| formula | symmetry | method | B0 [GPa] |
|---|---|---|---|
| FeNiSi4 | No. 123 | DFT-PBEsol | 183 |